Computed values

Crystal & System & Functional & Remark & Result \\
\hline
a parallel bilayer of BN sliding from Ab Bc to Ab Ca stacking & at +1% biaxial strain, sites lettered from the bottom, anions in capitals & rev-vdW-DF2 & not checked against measurements & peak interlayer shear stress 267 MPa \\
a bilayer of α-In2Se3-type In2S3 (fourfold side down) sliding from AbBcA BcCaB to AbBcA CaAbC stacking & sites lettered from the bottom, anions in capitals & optB86b-vdW & not checked against measurements; rough, as the gap is nearly or fully closed; a layer's own planes slip at some shifts, so it may keep its form only by symmetry & peak interlayer shear stress (out of AbBcA BcCaB stacking) 400 MPa \\
bilayer of PtSSe (Se-Pt-S from the bottom) on PtSSe (S-Pt-Se from the bottom) sliding from AbC AbC to AbC BcA stacking & atomic planes listed from the bottom, A/B/C for anions and a/b/c for cations & r2SCAN+rVV10 & not checked against measurements & peak interlayer shear stress (out of AbC AbC stacking) 389 MPa \\
parallel GaS bilayer along the AbbA BccB → AbbA CaaC sliding path & P$_⊥$ = 1 GPa, sites bottom → top, anions uppercase & r2SCAN+rVV10 & not checked against measurements; the shear stress is rough & peak interlayer shear stress 456 MPa \\